Computed values

* tetragonal La<sub>2</sub>Zn<sub>2</sub>SbAsO<sub>2</sub> (space group P4mm), 600 K: r²SCAN median free path (heat carriers) 9.4 nm, median speed (heat carriers) 2.2 km/s, median lifetime (heat carriers) 4.7 ps
* orthorhombic CaIn<sub>2</sub>Se<sub>4</sub> (space group Cccm): r²SCAN+rVV10 calculated least direct gap 2.22 eV
* Ba5Al5Sn (space group P-6m2): r²SCAN resistivity rise at 300 K 0.35 % per K, resistivity at 77 K 16 μΩ cm, resistivity of 8nm wire along best of three axes at 300 K 100 μΩ cm, current weighted mean free path at 300 K 7.3 nm, Drude lifetime at 300 K 12 fs, electronic thermal conductivity by Wiedemann Franz at 300 K 8.9 W/(m K)
* monoclinic TiVO<sub>4</sub> (space group C2/m), 600 K: r²SCAN+U frequency below which heat is carried (50%) 82 cm-1, frequency below which heat is carried (90%) 378 cm-1